{"formula": "TeS2", "sg": "R-3m", "xc": "rVV10", "lowest zone-center optical phonon frequency (negative if imaginary) [1/cm]": 65.66}
{"formula": "Ba₂ZrS₂Se₂", "sg": "I4/mmm", "xc": "HSE06 hybrid DFT", "calculated bandgap [eV]": 1.20}
{"formula": "V₃Mn₂Co", "sg": "P4/mmm", "xc": "r2SCAN meta-GGA", "remark": "doubtful: the cell isn't fully relaxed", "calculated bandgap [eV]": 0.00}
{"formula": "Li₇O₂Cl₃", "sg": "I4/mmm", "case": "on the lattice of Li7O2Br3", "xc": "DFT (PBEsol)", "remark": "without LO-TO splitting", "highest Γ-point phonon frequency [1/cm]": 563}
{"formula": "Cs₂PbF₆", "sg": "P3̄m1", "xc": "PBE0", "calculated minimum direct band gap [eV]": 6.725, "G_Hill [GPa]": 8.55, "aggregate Young's modulus Y (VRH) [GPa]": 22.26, "single-crystal elastic constant C11 [GPa]": 35.04, "single-crystal elastic constant C12 [GPa]": 14.86, "single-crystal elastic constant C13 [GPa]": 11.95}
{"formula": "AlRuGa", "sg": "Cmcm", "xc": "r2SCAN meta-GGA", "E_form [eV atom⁻¹]": -0.56}
{"formula": "SrHfO3", "sg": "Imma", "xc": "evGW@r2SCAN", "calculated bandgap [eV]": 6.58, "experiment": "SrHfO3 (cubic perovskite, Pm-3m): band gap 6.1 eV"}
{"formula": "Hf₂TiN₂", "sg": "R3̄m", "case": "on the lattice of Hf2ZrN2", "xc": "DFT (PBEsol)", "phonon-induced electrical resistivity parallel to the basal plane at 300 K [μΩ cm]": 113.1, "c-axis electron-phonon resistivity at 300 K [μΩ cm]": 77.18, "electron-phonon coupling constant λ": 0.544, "electron mean free path λ (300 K) [nm]": 2.762}